r²SCAN on HSE06 geometries gives the scandium-sulfur pair (ScAl–SN) in 2H-aluminum nitride (charge 0, spin 1/2, about Cs symmetry, nucleus: N with 3 Al at 1.83 to 1.85 Å and 1 Sc at 2.14 Å, 2.14 Å from the atom with the most spin) (remark: in a test radical the isotropic part was over 25% off the all-electron value) an isotropic part of the nitrogen-14 hyperfine tensor of 0.54 MHz and a ¹⁴N anisotropic hyperfine constant b (A∥ = a + 2b) of 1.16 MHz.